{"compound": "O vacancy near the interface of orthorhombic HfO2(100) on amorphous SiO2", "system": "1.8 Å inside o-HfO2 from interface #1, site with 3 Hf neighbours", "method": "DFT-r2SCAN", "remark": "one site in one model; a metastable level in HSE06; the defect moves or rebonds away from this site; the same calculation in HSE06 missed its lab check", "(+2/-2) charge transition level above the VBM of orthorhombic HfO2 [eV]": 4.17}